- Li₃CuO₂ in P4₂/mcm, #132: r2SCANh volume per atom 9 Å³ per atom
- Ba4Pb3BiO12 in P2/m: r2SCAN volume per atom 16 Å³ per atom